Calculated properties

RPBE predicts that an isolated W adatom on Mg(0001) (remark: the same calculation in r2SCAN+rVV10 missed its lab check on metal adatoms; the adatom is metastable, as it's lower once it enters or rearranges the surface) has an adsorption energy referenced to the isolated gas-phase atom (negative if bound) of -2.169 eV. r2SCAN+rVV10//rev-vdW-DF2 gives HCHO(ads) → HCO(ads) + H(ads) on Mo(110) at a Cl precoverage of 8.9 nm⁻² (1.12 nm² cell) (remark: the same calculation in rev-vdW-DF2 missed its lab check on clean surfaces' barriers; the layer rearranges into a higher form than its reference, and a lower one may exist; any barrier to entering the layer is left out) an energy of the activated complex relative to the reactant in the gas phase of -0.35 eV. r2SCAN with semicore states predicts that an O atom (bonded to 2 Ga and 2 Zn at 1.87 to 2.19 Å) in amorphous gallium zinc oxide with an atomic Ga:Zn ratio of 1:2 (defect-free, quenched sample 3) (remark: such values missed their lab check; a learned potential made the glass) has an oxygen-17 quadrupolar coupling C_Q of 1.99 MHz. DFT-r2SCAN predicts that a Zn atom (bonded to 4 O; 3.37 Å from the defect) at two interstitial H from a split H2 (charge 0; as one H on metal and a hydroxyl; the metals nearest to either H are Zn at 1.6 Å, Zn at 1.7 Å, Zn at 2.5 Å, Zn at 2.5 Å and In at 2.7 Å) in amorphous indium zinc oxide with an atomic In:Zn ratio of 1:3 (remark: not checked against measurements; a learned potential made the glass; includes a lasting rearrangement of the glass; with the core hole its sign may differ) has an initial-state Zn 1s core-level binding energy shift relative to the Zn average in the defect-free film of 0.25 eV and an initial-state contribution to the Zn 1s binding energy shift, referenced to the same atom with no defect present of -0.12 eV. DFT-r2SCAN gives an O atom (of a hydroxyl; neighbours In at 2.26 Å (which has 5 O), In at 2.26 Å (6 O), In at 2.30 Å (5 O); H at 1.020 Å; 1.02 Å from the defect) at interstitial H (charge +1; as a hydroxyl; nearest metals In at 2.6 Å, In at 2.6 Å, In at 2.6 Å, In at 2.8 Å and Zn at 2.8 Å) in amorphous indium zinc oxide with an atomic In:Zn ratio of 5:1 (remark: not checked against measurements; a learned potential made the glass; includes a lasting rearrangement of the glass; without the cell's charged background, about 0.2 eV higher per unit of positive charge; with the core hole its sign may differ) an initial-state O 1s core-level binding energy shift relative to the O average in the defect-free film of 0.43 eV and an initial-state contribution to the O 1s binding energy shift, referenced to the same atom with no defect present of 0.76 eV. DFT-PBEsol predicts that monoclinic ZrO₂, space group P21/c, with Mg on 6.25% and W on 6.25% of cation sites (stress-free, one quasi-random Zr28Mg2W2O64 cell) (remark: not checked against measurements) has an energy referenced to the polar Pca21 structure of -46.2 meV per formula unit. r2SCAN ΔSCF on r2SCAN+rVV10 geometries gives a Cl atom (in Cl3Ti; bonded to Ti, and to Zr of the surface; Cl-Ti 2.36 Å, Cl-surface Zr 2.72 Å) of the adsorbed product of the step O-H* + TiCl4 → O-TiCl3* + HCl on hydroxylated (-111) face of monoclinic-phase ZrO₂ bearing 4.5 bridging OH groups per square nanometer (coverage 0.75 per nm²) (remark: not checked against measurements; the product may have lower forms) a Cl 2p3/2 binding energy shift relative to Cl bonded to Ti in gas-phase TiCl₄ of -2.11 eV, a ΔBE_initial(Cl 2p3/2) vs. Cl bonded to Ti in TiCl₄(g) of -0.99 eV and a final-state effect on the Cl 2p3/2 core-electron binding energy shift from Cl bonded to Ti in gaseous TiCl₄ of -1.12 eV. RPBE//rev-vdW-DF2 gives SiH₂I₂* → SiH₂I* + I* on a NiSi(111) slab (Ni/Si-terminated) with a preadsorbed I coverage of 5.2 nm⁻² (1.16 nm² cell) (remark: the layer rearranges into a higher form than its reference, and a lower one may exist; an adsorbed state may be short-lived; the surface itself rearranges) an E_a,rev (from separately adsorbed products) of 0.90 eV. harmonic transition-state theory on RPBE//rev-vdW-DF2 predicts that the reaction Ru(Me-amd)2(CO)* → Ru(Me-amd)(CO)* + Me-amd* on Al/Ru-terminated RuAl(110) (Me-amd: N,N'-dimethylacetamidinate) has a log10 k_fwd (s⁻¹) at 200 °C of 11.4, a log10 k_fwd (s⁻¹) at 300 °C of 12.0, a log10 k_fwd (s⁻¹) at 400 °C of 12.3 and a log₁₀(k_−1/s⁻¹), reverse step, per site with θ = 1 for each reacting adsorbate, T = 300 °C of 2.8. LAK on r2SCAN geometries gives the metal atom (of those within 4 Å) whose 1s level changes most at an O vacancy (charge +2) in amorphous InGaZnO_x (In/Ga/Zn molar ratio 10/1/1) (remark: such values missed their lab check; a learned potential made the glass; some sites aren't minima in HSE06; some sites include a lasting rearrangement of the glass) a mean absolute ⁶⁷Zn quadrupolar coupling constant C_Q over 5 sites where that atom is Zn of 31.3 MHz, a lower end of the range of ⁶⁷Zn C_Q magnitudes across 5 sites occupied by zinc of 22.4 MHz, a maximum magnitude of the ⁶⁷Zn quadrupolar coupling constant C_Q over 5 sites where that atom is Zn of 50.5 MHz and a site-to-site variation in the absolute ⁶⁷Zn quadrupole coupling constant C_Q (1σ, 5 zinc sites) of 11.6 MHz. PBEsol with a finer k-mesh on r2SCAN+rVV10 geometries predicts that (0001)-oriented wurtzite Al₀.₆₇Sc₀.₃₃N between shorted (111)-oriented platinum electrodes (8 cation planes thick, ordered alloy with zigzag chains of the rarer cation, fcc Pt strained to fit the film, abrupt single-domain model, polarized from bottom to top, with one added H atom in the layer of cation plane 4 from the bottom, one per 55 Å², neutral cell) (remark: not checked against measurements) has an E_f of the added H vs. H₂ at 0 K (uncorrected) of 0.44 eV. r2SCAN+rVV10 gives an isolated slab with 6 metal-atom layers built from bulk P21/c HfO₂ in the (-111) orientation (with 2 H2O taken up on each face, doped with 1 La for Hf and 1 interstitial H per 44 Å² cell, dopants in the outermost cation layer) (remark: not checked against measurements) a mean change on doping in the bond vectors of cation layer 1, counted from the face near the dopants of 0.38 angstrom, a mean change on doping in the bond vectors of cation layer 2, counted from the face near the dopants of 0.07 angstrom, a mean change on doping in the bond vectors of cation layer 3, counted from the face near the dopants of 0.02 angstrom, a mean change on doping in the bond vectors of cation layer 4, counted from the face near the dopants of 0.01 angstrom, a mean change on doping in the bond vectors of cation layer 5, counted from the face near the dopants of 0.00 angstrom and a mean change on doping in the bond vectors of cation layer 6, counted from the face near the dopants of 0.00 angstrom. TASK gives In_Si near the a-SiO₂/a-InGaZnO₄ interface (2.1 Å into the amorphous SiO2 from interface 1, at a site bonded to 4 O) (remark: one site in one model; a metastable level in HSE06; includes a wider rearrangement of the stack; involves a charge at which the stack's own anions bond to each other; not converged with the cell's size; its depth differs with its charge; the same calculation in HSE06 missed its lab check) an E_t − E_v (+1/0), a-InGaZnO₄ of 0.11 eV. DFT (LDA) gives a bilayer of GaSe-type Ga2SSe (Se-Ga-Ga-S from the bottom) on HfS2 sliding from AbC AccA to AbC BaaB stacking (sites lettered from the bottom, anions in capitals, strained to a common lattice) (remark: not checked against measurements; the LDA lacks long-range dispersion) an interlayer binding energy (in AbC AccA stacking) of 10.89 meV/Å². DFT-HSE06 gives S on O's site next to a vacancy of O in monoclinic HfO2 (P21/c) (charge +1, spin 1/2, on the O site with 3 Hf at a mean 2.08 Å and the O site with 3 Hf at a mean 2.08 Å, about C1 symmetry, nucleus: Hf with 6 O at 2.03 to 2.24 Å and 1 S at 3.24 Å, 3.43 Å from the atom with the most spin) (remark: hardly checked against measurements for such a metal; the orbital term is left out, and may be large; the isotropic part lacks core polarization) a ¹⁷⁷Hf Fermi contact hyperfine interaction of 125 MHz and an axial part (A∥ − A_iso)/2 of the ¹⁷⁷Hf hyperfine tensor of 9.47 MHz. DFT-PBEsol gives polar orthorhombic (Pca21) HfO2 with N on 3.12% of the anion sites and F on 3.12% of the anion sites (stress-free, Hf32O60N2F2 cell, uniform polarization reversal with the polar and spacer layers swapping roles) (remark: the same calculation in r2SCAN+rVV10 missed its lab check; another path to the same state is lower; real films switch at far lower fields) an E_c (intrinsic, max. path slope, forward) of 17.0 MV/cm and a backward-switching intrinsic E_c, from the steepest gradient of the energy–polarization path of 9.8 MV/cm. LAK on r2SCAN geometries predicts that the P-4m2 phase of GaAlAs₂ in which beryllium substitutes for 12.5% of the aluminum atoms (1.4×10²¹ dopants per cm³) (ordered alloy, periodic array of neutral dopants, at the undoped r2SCAN lattice, no spin-orbit coupling) (remark: the same calculation in HSE06 missed its lab check) has a computed doped-minus-undoped band gap difference using the host-like band edges of -0.071 eV. DFT-r2SCAN predicts that AuCu (110) (P4/mmm) (L10 structure, 17.1 Å slab, with a stepped cut in a cell of 2.84 × 7.18 Å, for the Cu atom 2.42 Å below the outermost atom) has a Bader effective charge Q of 0.36 e and a d_min(Cu-Cu) of 2.418 angstrom. harmonic transition-state theory on rev-vdW-DF2 gives decomposition of adsorbed HCOOH to adsorbed HCO and adsorbed OH on Ir(111) with 7.8 preadsorbed Cl atoms per nm² (1.03 nm² cell) (remark: this method missed its lab check on clean surfaces' barriers; the layer rearranges into a higher form than its reference, and a lower one may exist; the search may have missed a lower arrangement of the layer) a log10 k_fwd (s⁻¹) at 200 °C of -0.5, a log10 k_fwd (s⁻¹) at 300 °C of 1.3, a log10 k_fwd (s⁻¹) at 400 °C of 2.6, a log₁₀(k_−1/s⁻¹), reverse step, per site with θ = 1 for each reacting adsorbate, T = 300 °C of 8.2 and a log10 of the probability of reaction per impinging gas molecule at 300 °C, provided the layer does not block it of -11.9. r2SCAN ΔSCF on r2SCAN+rVV10 geometries gives an F atom (in F5W; bonded to W; F-W 1.88 Å) of the adsorbed product of the step S-H* + WF6 → S-WF5* + HF on zinc-blende ZnS(110) with 1 H₂S per top Zn (⅓ dissociated into SH and H) (coverage 0.82 per nm²) (remark: its lab check passed, but had no case like this; the surface is metastable, as it has a lower form; the product may have lower forms; less sure, as electrons probably drifted into a level that the hole pulls down) a F 1s BE (vs. E_vac of the adsorbate-free surface, one-point calibration to experiment) of 689.14 eV. DFT-r2SCAN gives wurtzite AlN with Mg on 16.7% of the cation sites and Zr on 16.7% of the cation sites ((0001) film at +2% biaxial strain, one quasi-random Al32Mg8Zr8N48 cell, lowest unconstrained path found for polarization reversal in 48 formula units) (remark: not checked against measurements) a ferroelectric switching barrier of 51.2 meV per formula unit. DFT-PBEsol predicts that the band of the bend of CH bonded to two C and Hf (mixed with the C-C stretch of CH bonded to two C and Hf; the 4th highest in wavenumber of 6 such; 2 modes per cell) at the reacting site after the step O-H* + (O)2Hf(C5H5)(NMe2)* → (O)3Hf(C5H5)* + HNMe2 (earlier: HfCp(NMe2)3 binds at O-H and loses NMe2 as HNMe2, then the grafted group loses NMe2 as HNMe2 to another O-H) on amorphous SiO₂ surface carrying 4.1 × 10¹⁴ OH/cm² (1.5 nm² cell) (remark: not checked against measurements; one small patch, and a learned potential made the glass; the product may have lower forms; rough, from few k-points) has a sum of the two in-plane components of the infrared intensity per cell of 54 km/mol. harmonic transition-state theory on r2SCAN+rVV10//rev-vdW-DF2 predicts that Rh(100): cyclo[CCH(O)CH₂CH₂CCHCH₂CH₂]* → cyclo[CCH(O)CH₂CH₂CCHCHCH₂]* + H* (remark: the same calculation in rev-vdW-DF2 missed its lab check on barriers; the path may rise further; only an estimate, as no saddle converged) has a log10 k_fwd (s⁻¹) at 200 °C of 10.2, a log10 k_fwd (s⁻¹) at 300 °C of 10.7, a log10 k_fwd (s⁻¹) at 400 °C of 11.0 and a log₁₀(k_−1/s⁻¹), reverse step, per site with θ = 1 for each reacting adsorbate, T = 300 °C of 3.8. harmonic transition-state theory on optB88-vdW//rev-vdW-DF2 predicts that H₂O* + I* → HI* + OH* on Ti₅Si₃(0001) (Si/Ti termination) (remark: the same calculation in rev-vdW-DF2 missed its lab check on barriers; the program warned about an electronic state; only an estimate, as no saddle converged) has a log₁₀(k_1/s⁻¹), forward step, per site with θ = 1 for each adsorbed reactant, T = 200 °C of -0.5, a log₁₀(k_1/s⁻¹), forward step, per site with θ = 1 for each adsorbed reactant, T = 300 °C of 1.8, a log₁₀(k_1/s⁻¹), forward step, per site with θ = 1 for each adsorbed reactant, T = 400 °C of 3.5 and a log₁₀(k_−1/s⁻¹), reverse step, per site with θ = 1 for each reacting adsorbate, T = 300 °C of 6.6.